DFT results

With SCAN, we obtain for ordered Hf0.25Zr0.25Ti0.5O2 (space group P422) (uniaxial strain ∥ [110]: -1.5%) (remark: doubtful) a hole effective mass (harmonic mean over directions) of 1.842 m_e.
With PET-OMAD-S (machine-learned potential), we obtain for InB3Sb4 (space group R3m) an elastic modulus C44 of 7.44 GPa and a VRH Poisson's ratio of 0.362.
With LAK, we obtain for Li7TaSe6 (space group R3) (remark: doubtful: it includes the strain energy of another functional's geometry) a ΔHf of -1.15 eV/atom.
With PBE+D3(BJ), we obtain for SnSTe (space group R3m) (using the MoSTe cell parameters) a DOS(EF) of 0.484 states/eV per atom and a ⟨vF⟩ of 9.338 10⁵ m/s.
Calculations on ordered Rb1.5Li0.5O (space group Pn-3m) with r2SCAN meta-GGA yield a ΔHf of -1.00 eV/atom.
Calculations on cubic LaAlO3 (space group Pm-3m) (at 6 GPa) with DFT (PBE) yield a calculated band gap of 3.64 eV. When LaAlO3 (perovskite) at ambient pressure is measured, the band gap is 5.6 eV (d-state bandgap).
With mBJ, we obtain for La2Lu2N3F3 (space group Pm) a me* of 1.44 m_e.
With rVV10, we obtain for ordered Sn0.5Ge0.5Se0.5Te0.5 (space group R3m) (remark: doubtful) a hole effective mass (harmonic mean over directions) of 0.211 m_e.